| formula | system | theory | remark | Si-N bond distance [Å] | shortest Si–C bond length [Å] | longest Si-C bond distance [Å] | vertical position with respect to the top non-H surface atom prior to adsorption [Å] |
|---|---|---|---|---|---|---|---|
| amorphous SiO2 with 4.1 OH per nm² | Si atom (in C7H18NSi, which has no bond to the surface; bonded to N and 3 C) of reacted trimethyl(pyrrolidino)silane (turned into C7H18NSi (with H from the slab, with no bond to the surface)), coverage 0.69 per nm² | r2SCAN+rVV10 | one small patch, and a learned potential made the glass; the surface is metastable, as it has a lower form; other products may be lower | 1.82 | 1.85 | 1.86 | 2.5 |